Computed values

## (0001) face of beta-Si3N4 carrying 6.0 NH2 sites and 6.0 NH sites per nm², band of the Mo-N stretch of N bonded to Mo and Si (mixed with the Si-N stretch of N bonded to Mo and Si; twist of NH2 bonded to two Si; one mode per cell) at the reacting site after the step N-MoF5* + NH3 → N-MoF4(NH2)* + HF (earlier: MoF6 binds at N-H and loses F as HF; one surface proton had also moved), cell area 1.5 nm²
DFT-PBEsol results
remark: not checked against measurements; the product may have lower forms; rough, from few k-points
integrated IR absorption intensity per cell, summed over both in-plane polarisations: 130 km/mol